## amorphous Ta2O5 surface bearing 4.7 OH groups per nm², reaction Mo(MeCp)(CO)2(NO) → Mo(CO)2(NO)* + MeCp* (Mo(MeCp)(CO)2(NO) = dicarbonyl(methylcyclopentadienyl)(nitrosyl)molybdenum), 1.27 nm² cell, gas at 10 Pa
transition-state theory on r2SCAN+rVV10 results
remark: this method missed its lab check on sticking probabilities; one patch of a glass that a learned potential made; the product can fall back, so it assumes a further step that takes 1 s; the saddle may be that of another motion; the slab has a lower form; with estimated vibrations
log10 of net reaction events per site per second at 150 °C, disregarding competing reactions: -9.1
log10 of net reaction events per site per second at 250 °C, disregarding competing reactions: -10.0
log10 of net reaction events per site per second at 350 °C, disregarding competing reactions: -10.8
log10 of net reaction events per site per second at 450 °C, disregarding competing reactions: -11.4

## a-Si3N4 with 4.3 NH2/nm² and 4.3 NH/nm², reaction N-H* + Cu(hfac)2 → N-Cu(hfac)* + Hhfac (Cu(hfac)2 = bis(hexafluoroacetylacetonato)copper), 2.33 nm² cell
r2SCAN+rVV10 results
remark: its edge-sharing tetrahedra may be unusually reactive; one patch of a glass that a learned potential made; the slab has a lower form
length of the new Cu-N bond in the product: 1.77 angstrom

## ruthenium (0001) surface with an ordered (2×2) oxygen adlayer in hcp hollows at 1/4 monolayer coverage, reaction [C6H6N]* + MoO2Cl2 → Cl* + [C6H6N]MoO2Cl* at a full inhibitor layer of aniline (bound by aniline → C6H6N* + ½ H2; 4.0 per nm²), 1.76 nm² cell, gas at 10 Pa
transition-state theory on optB88-vdW//r2SCAN+rVV10 results
remark: not checked against measurements; from a constrained structure, not a true saddle; with estimated vibrations
log10 of the first-order rate constant for reaction of the adsorbed species, in s⁻¹, at 400 °C: 1.8

## amorphous WO3 with 4.1 OH per nm² (a model of tungsten's native oxide), carrying the product of Mo(C6H6)2 → Mo(C6H6)* + C6H6, reaction Mo(C6H6)* + H2 → MoH(C6H6)* + H* (with that H on an atom that held the fragment), 1.46 nm² cell
r2SCAN+rVV10 results
remark: one patch of a glass that a learned potential made; the precursor's own reaction is doubtful
length of the new H-O bond in the product: 0.97 angstrom
length of the new Mo-H bond in the product: 1.69 angstrom

## amorphous MoO3 with an OH density of 4.1 nm⁻², as a model of native Mo oxide, bis(ethylcyclopentadienyl)ruthenium adsorbed on a full inhibitor layer of 3-hexyne (bound by hexyne + H* → C6H11*; 2.7 per nm²), less one molecule per cell,, 1.46 nm² cell, gas at 10 Pa
transition-state theory on r2SCAN+rVV10 results
remark: not checked against measurements; one patch of a glass that a learned potential made; with estimated vibrations
log₁₀ of the equilibrium fractional surface coverage of the undissociated molecule at 250 °C, reactions excluded: -7.5

## aminated monoclinic HfO2(001), with 3.8 bridging NH2 and 3.8 bridging OH per nm², reaction N-H* + Ru(EtCp)2 → N-Ru(EtCp)* + EtCpH (Ru(EtCp)2 = bis(ethylcyclopentadienyl)ruthenium), 1.06 nm² cell, gas at 10 Pa
transition-state theory on rev-vdW-DF2//r2SCAN+rVV10 results
remark: this method missed its lab check on sticking probabilities; crowded by its periodic images; the slab has a lower form; with estimated vibrations
log10 of net reaction events per site per second at 150 °C, disregarding competing reactions: -20.9
log10 of net reaction events per site per second at 250 °C, disregarding competing reactions: -17.1
log10 of net reaction events per site per second at 350 °C, disregarding competing reactions: -14.5
log10 of net reaction events per site per second at 450 °C, disregarding competing reactions: -12.6

## clean molybdenum (110) surface, reaction Si(OH)(OtBu)3 → Si(OH)(OtBu)2* + OtBu* (Si(OH)(OtBu)3 = tris(tert-butoxy)(hydroxy)silane) at a full inhibitor layer of butanethiol (bound by BuSH → C4H9S* + ½ H2; 5.9 per nm²), 1.54 nm² cell
optB88-vdW//r2SCAN+rVV10 results
remark: not checked against measurements; a structure isn't fully relaxed; a surface atom is drawn up, over an unknown barrier; from a constrained structure, not a true saddle
apparent activation energy relative to the separated reactants: 9.42 eV
activation energy from the adsorbed state: 10.31 eV
E_TS(inhibited) − E_TS(uninhibited), each at its best site: 10.93 eV

## hydroxylated rutile SnO2(110), with 4.7 terminal OH and 4.7 bridging OH per nm², bis(ethylcyclopentadienyl)ruthenium adsorbed on a full inhibitor layer of (dimethylamino)trimethylsilane (bound by SiMe3(NMe2) + H* → SiC3H9* + C2H7N; 2.3 per nm²), 1.29 nm² cell
transition-state theory on HSE06-D3(BJ)//r2SCAN+rVV10 results
remark: not checked against measurements; sensitive to the slab's thickness; with estimated vibrations
log10 of the rate constant for non-dissociative desorption in s⁻¹ at 150 °C: 12.8

## O-terminated TiN(111) with 1 ML O on the sites of the next N layer and H on 1/3 of the O atoms, reaction O-[C6H11]* + Hf(NMe2)4 → O-Hf(NMe2)3* + [C6H11]NMe2 (Hf(NMe2)4 = tetrakis(dimethylamido)hafnium) at a full inhibitor layer of 3-hexyne (bound by hexyne + H* → C6H11*; 3.1 per nm²), 1.62 nm² cell, gas at 10 Pa
transition-state theory on optB88-vdW//r2SCAN+rVV10 results
remark: not checked against measurements; from a constrained structure, not a true saddle; other bonds change too; the final products' energy is unknown; with estimated vibrations
log10 of net reaction events per site per second at 150 °C, disregarding competing reactions: -70.2
log10 of net reaction events per site per second at 250 °C, disregarding competing reactions: -57.8
log10 of net reaction events per site per second at 350 °C, disregarding competing reactions: -49.4

## amorphous SiO2 with 4.1 OH per nm², reaction O-H* + Si(nBu)(OH)3 → O-Si(nBu)(OH)2* + H2O (Si(nBu)(OH)3 = butyltrihydroxysilane), 1.45 nm² cell, gas at 10 Pa
transition-state theory on optB88-vdW//r2SCAN+rVV10 results
remark: not checked against measurements; one patch of a glass that a learned potential made; the slab has a lower form; with estimated vibrations
E_a for desorption of the gaseous product (Arrhenius, 250 °C): 0.54 eV
log10 of the desorption rate constant of the gaseous product in s⁻¹ at 250 °C: 9.3

## clean tungsten (110) surface, TaCl5 adsorbed on a full inhibitor layer of butanethiol (bound by BuSH → C4H9S* + ½ H2; 6.1 per nm²), less one molecule per cell,, 1.48 nm² cell
transition-state theory on rev-vdW-DF2//r2SCAN+rVV10 results
remark: not checked against measurements; it binds more strongly between the inhibitors; rates may be too high at low temperature; the adsorbed precursor is ionized, so this holds only at about one per cell; the reference layer relaxed to a lower form; with estimated vibrations
Arrhenius activation energy for molecular desorption (400 °C): 0.71 eV
log10 of the rate constant for non-dissociative desorption in s⁻¹ at 250 °C: 9.8
log10 of the rate constant for non-dissociative desorption in s⁻¹ at 400 °C: 11.4
log10 of the rate constant for non-dissociative desorption in s⁻¹ at 550 °C: 12.3

## amorphous InGaZnO4 with 6.9 OH per nm², reaction O-H* + HfCp(NMe2)3 → O-Hf(C5H5)(NMe2)2* + HNMe2 (HfCp(NMe2)3 = (cyclopentadienyl)tris(dimethylamido)hafnium), 1.16 nm² cell, gas at 10 Pa
transition-state theory on r2SCAN+rVV10 results
remark: this method missed its lab check on sticking probabilities; a lower path may exist; one patch of a glass that a learned potential made; the slab has a lower form; with estimated vibrations
log10 of the prefactor of the reaction from the adsorbed state in s⁻¹ at 250 °C: 13.0
log10 of the first-order rate constant for reaction of the adsorbed species, in s⁻¹, at 250 °C: 2.9

## bare Cu(111), reaction [C4H9S]* + Si(OH)(OtBu)3 → OH* + [C4H9S]Si(OtBu)3 (Si(OH)(OtBu)3 = tris(tert-butoxy)(hydroxy)silane) at a full inhibitor layer of butanethiol (bound by BuSH → C4H9S* + ½ H2; 6.1 per nm²), 1.48 nm² cell, gas at 10 Pa
transition-state theory on rev-vdW-DF2//r2SCAN+rVV10 results
remark: not checked against measurements; a surface atom is drawn up, over an unknown barrier; an inhibitor lifts off the surface, over an unknown barrier; from a constrained structure, not a true saddle; with estimated vibrations
log10 of the first-order rate constant for reaction of the adsorbed species, in s⁻¹, at 250 °C: -28.4

## Si(110), with one H on each top Si atom, reaction MoCl5 → MoCl5* (in which the surface's Si-Si bond parts), 1.25 nm² cell, gas at 10 Pa
transition-state theory on rev-vdW-DF2//r2SCAN+rVV10 results
remark: this method missed its lab check on sticking probabilities; with estimated vibrations
log10 of the first-order rate constant for reaction of the adsorbed species, in s⁻¹, at 250 °C: 5.6

## bare β-Mo2N(001), MoO2Cl2 adsorbed, 1.44 nm² cell, gas at 10 Pa
transition-state theory on rev-vdW-DF2//r2SCAN+rVV10 results
remark: not checked against measurements; its electronic state is in doubt; r2SCAN+rVV10's magnetism here may be an artefact; the slab has a lower form
log₁₀ of the equilibrium fractional surface coverage of the undissociated molecule at 250 °C, reactions excluded: 0.0

## amorphous Al2O3 surface bearing 7.2 OH groups per nm², reaction O-H* + MoO2(acac)2 → O-MoO2(acac)* + Hacac (MoO2(acac)2 = bis(acetylacetonato)dioxomolybdenum) at a full inhibitor layer of aniline (bound by aniline + OH* → C6H6N* + H2O; 4.5 per nm²), less one molecule per cell,, 1.11 nm² cell, gas at 10 Pa
transition-state theory on rev-vdW-DF2//r2SCAN+rVV10 results
remark: not checked against measurements; a higher saddle may lie on the way; crowded by its periodic images; from a constrained structure, not a true saddle; one patch of a glass that a learned potential made; the slab has a lower form; the top may be a constrained point on the way into the layer; with estimated vibrations
log10 of the first-order rate constant for reaction of the adsorbed species, in s⁻¹, at 250 °C: -26.6

## bare TiN(100) vs. amorphous HfO2 (6.7 OH nm⁻²), initial uptake of tris(cyclopentadienyl)lanthanum with no inhibitor, precursor at 10 Pa
transition-state theory on r2SCAN+rVV10 (no better than guessing on published processes) results
remark: this method missed its lab check on sticking probabilities; first steps on ideal surfaces, not a film's selectivity; one patch of a glass that a learned potential made; the limits are for a further step that takes 1 s or no time; this approach missed its lab check on selectivity; uptake on TiN(100) may be too high
lower limit of the base-10 logarithm of the rate of uptake on TiN(100) relative to that on HfO2 at 150 °C: -2.3
lower limit of the base-10 logarithm of the rate of uptake on TiN(100) relative to that on HfO2 at 250 °C: -2.8
lower limit of the base-10 logarithm of the rate of uptake on TiN(100) relative to that on HfO2 at 350 °C: -3.1
upper limit of lg(R_TiN(100)/R_HfO2) at T = 150 °C: 0.0
upper limit of lg(R_TiN(100)/R_HfO2) at T = 250 °C: 0.0
upper limit of lg(R_TiN(100)/R_HfO2) at T = 350 °C: 0.0

## bare Co(0001), reaction HfCp2Cl2 → Hf(C5H5)2Cl* + Cl* (HfCp2Cl2 = dichlorobis(cyclopentadienyl)hafnium), 0.84 nm² cell
rev-vdW-DF2//r2SCAN+rVV10 results
remark: not checked against measurements
ΔE_rxn (separated reactants → adsorbed products, surface annealed): -1.91 eV

## bare Si0.5Ge0.5(100) in the p(2×2) buckled-dimer reconstruction, reaction SiCl4 → SiCl3* + Cl*, 1.22 nm² cell, gas at 10 Pa
transition-state theory on HSE06-D3(BJ)//r2SCAN+rVV10 results
remark: r2SCAN+rVV10 missed its lab check on sticking probabilities; a lower path may exist; one random arrangement of the alloy; the product may have a lower form; the saddle covers only part of the step
log10 of net reaction events per site per second at 350 °C, disregarding competing reactions: 1.7
log10 of net reaction events per site per second at 450 °C, disregarding competing reactions: 1.6

## clean c-TaN(100), distorted, reaction Ru(acac)3 → Ru(acac)2* + acac* (Ru(acac)3 = tris(acetylacetonato)ruthenium), 1.54 nm² cell
optB88-vdW//r2SCAN+rVV10 results
remark: r2SCAN+rVV10 missed its lab check on barriers; a structure isn't fully relaxed; from a constrained structure, not a true saddle; its electronic state is in doubt; the ideal slab's distortion is peculiar to this cell
apparent activation energy relative to the separated reactants: -5.85 eV

## amorphous TiO2 surface bearing 4.1 OH groups per nm², TiCl4 adsorbed on a full inhibitor layer of acetylacetone (enol) (bound by Hacac + OH* → C5H7O2* + H2O; 2.0 per nm²), less one molecule per cell,, 1.46 nm² cell
r2SCAN+rVV10 results
remark: a better pose may have been missed; one patch of a glass that a learned potential made
nearest-neighbour distance from the molecule's Cl to surface Ti: 2.65 angstrom
nearest-neighbour distance from the molecule's Ti to surface O: 1.94 angstrom
z-position of the precursor Ti relative to the top heavy atom of the undisturbed layer: -2.7 angstrom
total Bader charge of the adsorbed molecule: -0.18 e

## Ge(100)-(2×1) with two H per dimer, one on each dimer atom, reaction AsH3 → AsH2* + H*, 1.28 nm² cell
ωB97M-V//r2SCAN+rVV10 results
remark: r2SCAN+rVV10 missed its lab check on barriers
activation energy from the adsorbed state: 2.44 eV
apparent activation energy relative to the separated reactants: 2.13 eV